Calculated properties

Task: estimate the r2SCAN+rVV10 result for orthorhombic NbAgRb$_{2}$Se$_{4}$ (space group Fddd, no. 70).
Answer: average on-site IFC (Rb) 24 N/m, average on-site IFC (Ag) 66 N/m, average on-site IFC (Nb) 351 N/m and average on-site IFC (Se) 114 N/m

Task: estimate the r2SCAN result for BaLaCuO2(BO3) (space group P4bm).
Answer: average on-site IFC (Ba) 97 N/m, average on-site IFC (La) 193 N/m, average on-site IFC (Cu) 194 N/m, average on-site IFC (B) 590 N/m and average on-site IFC (O) 218 N/m

Q: What does r2SCAN give for tetragonal MoTiCu$_{6}$Se$_{8}$ (space group P$\bar{4}$2m, no. 111)?
A: The average on-site IFC (Cu) is 85 N/m, the average on-site IFC (Ti) is 262 N/m, the average on-site IFC (Mo) is 343 N/m and the average on-site IFC (Se) is 145 N/m.

Q: What does r2SCAN give for trigonal MgBa$_{3}$Si$_{2}$O$_{8}$ (space group P$\bar{3}$, no. 147)?
A: The average on-site IFC (Ba) is 116 N/m, the average on-site IFC (Mg) is 130 N/m, the average on-site IFC (Si) is 723 N/m and the average on-site IFC (O) is 248 N/m.

Q: What does r2SCAN+rVV10 give for AlSiS (space group R-3m)?
A: The average on-site IFC (Al) is 166 N/m, the average on-site IFC (Si) is 240 N/m and the average on-site IFC (S) is 136 N/m.

Task: estimate the r2SCAN result for orthorhombic arsenic anhydride.
Answer: average on-site IFC (As) 651 N/m and average on-site IFC (O) 301 N/m

Task: estimate the r2SCAN result for rhombohedral YLiSeS (space group R3m, no. 160).
Answer: average on-site IFC (Li) 15 N/m, average on-site IFC (Y) 137 N/m, average on-site IFC (Se) 97 N/m and average on-site IFC (S) 95 N/m

Task: estimate the r2SCAN result for CaPdF4 (space group I4/mcm).
Answer: average on-site IFC (Ca) 124 N/m, average on-site IFC (Pd) 367 N/m and average on-site IFC (F) 119 N/m